1. Y- and F-doped o-HfO2 (Pca2₁), Y on 3.12% of cation sites and F on 1.56% of anion sites, stress-free, one quasi-random Hf31YO63F cell: HSE06 on r2SCAN+rVV10 geometries (remark: not checked against measurements) calculated electronic band gap (counting any defect levels) 6.11 eV
2. 180° domain wall on the (11-20) plane in wurtzite MgTe, the armchair inversion boundary: r2SCAN+rVV10 (remark: not checked against measurements; small changes of the gap are unreliable) calculated electronic band gap (of a single domain, on the supercell's k-mesh) 3.16 eV, calculated electronic band gap (with the walls, on the supercell's k-mesh) 3.11 eV, valence band maximum referenced to the monodomain VBM 0.07 eV, Ec − Ec(single domain) 0.02 eV
3. Pca2₁ Hf0.5Zr0.5O2 with 3.12% Mg on cation sites, compensated by vacancies on 1.56% of O sites, (111) film at -1% biaxial strain, one quasi-random Zr16Hf15MgO63 cell, uniform polarization reversal with oxygen crossing the cation planes, through Pbcm: HSE06 on r2SCAN+rVV10 geometries calculated electronic band gap (at the transition state) 5.04 eV
4. Lu,Nb co-doped antipolar orthorhombic Pbca HfO2 with 12.5% Lu and 12.5% Nb on the cation sites, stress-free, one quasi-random Hf24Lu4Nb4O64 cell: LDA (remark: not checked against measurements) calculated electronic band gap (counting any defect levels) 2.88 eV
5. 180° domain wall on the (11-20) plane in wurtzite GaN, the armchair inversion boundary, at -1% biaxial strain across the polar axis: HSE06 on r2SCAN+rVV10 geometries (remark: not checked against measurements; small changes of the gap are unreliable) calculated electronic band gap (of a single domain, on the supercell's k-mesh) 3.28 eV, calculated electronic band gap (with the walls, on the supercell's k-mesh) 3.36 eV, valence band maximum referenced to the monodomain VBM -0.03 eV, Ec − Ec(single domain) 0.05 eV
6. antipolar orthorhombic (Pbca) HfO2 with uncompensated vacancies on 3.12% of the O sites, clamped to the polar phase's (001) plane at 0% biaxial strain, in its own lowest orientation, Hf32O62 cell: r2SCAN+rVV10 (remark: not checked against measurements) calculated electronic band gap (counting any defect levels) 1.67 eV
7. wurtzite GaN co-doped with Zn (8.33% of cation sites) and Hf (8.33% of cation sites), stress-free, one quasi-random Ga40Zn4Hf4N48 cell: r2SCAN (remark: the same calculation in HSE06 missed its lab check) calculated electronic band gap (counting any defect levels) 2.03 eV
8. zb-AlN:Ca,V with Ca on 33.3% and V on 16.7% of cation sites, stress-free, one quasi-random Al24Ca16V8N48 cell: PBEsol (remark: the same calculation in HSE06 missed its lab check) calculated electronic band gap (counting any defect levels) 0.45 eV
9. 180-degree domain wall lying in (100) in ferroelectric Pca21 HfO2, with the tetragonal pattern kept and the polar layers in register, strained across the polar axis by +3% along a and 0% along b: HSE06 on r2SCAN+rVV10 geometries (remark: not checked against measurements) calculated electronic band gap (of a single domain, on the supercell's k-mesh) 6.11 eV, calculated electronic band gap (with the walls, on the supercell's k-mesh) 6.10 eV, valence band maximum referenced to the monodomain VBM 0.03 eV, Ec − Ec(single domain) 0.01 eV
10. wurtzite-structure GaN with 8.33% of its cation sites occupied by In, (0001) film at 0% biaxial strain, one quasi-random Ga44In4N48 cell: r2SCAN (remark: the same calculation in HSE06 missed its lab check) calculated electronic band gap (counting any defect levels) 2.05 eV
11. wurtzite-structure AlN with 8.33% of its cation sites occupied by Sc, (0001) film at -2% biaxial strain, one quasi-random Al44Sc4N48 cell: r2SCAN (remark: the same calculation in HSE06 missed its lab check) calculated electronic band gap (counting any defect levels) 4.91 eV
12. Al-substituted polar orthorhombic ZrO2 with Al on 6.25% of cation sites, having compensating vacancies on 1.56% and uncompensated vacancies on 1.56% of its O sites, stress-free, one quasi-random Zr30Al2O62 cell: PBEsol (remark: not checked against measurements) calculated electronic band gap (counting any defect levels) 1.19 eV
13. Pca2₁ ZrO2 with 6.25% Al on cation sites, compensated by vacancies on 1.56% of O sites, (111) film at +2% biaxial strain, one quasi-random Zr30Al2O63 cell: PBEsol (remark: not checked against measurements; the polar phase is strongly distorted) calculated electronic band gap (counting any defect levels) 3.53 eV
14. P42/nmc Hf0.5Zr0.5O2 containing 12.5 cation% Nb and compensating cation vacancies on 3.12% of the cation sites, stress-free, one quasi-random Zr14Hf13Nb4O64 cell: HSE06 on r2SCAN+rVV10 geometries (remark: not checked against measurements; the tetragonal cell is distorted, and is tetragonal only on average) calculated electronic band gap (counting any defect levels) 4.64 eV
15. polar orthorhombic (Pca21) Hf0.5Zr0.5O2 with Sn on 6.25% of the cation sites, stress-free, one quasi-random Hf15Zr15Sn2O64 cell, lowest unconstrained path found for polarization reversal in 32 formula units: HSE06 on r2SCAN+rVV10 geometries calculated electronic band gap (at the transition state) 5.48 eV
16. zinc blende Al0.83Sc0.17N with La on 12.5% of the cation sites, stress-free, one quasi-random Al34Sc8La6N48 cell: LDA (remark: the same calculation in HSE06 missed its lab check) calculated electronic band gap (counting any defect levels) 2.13 eV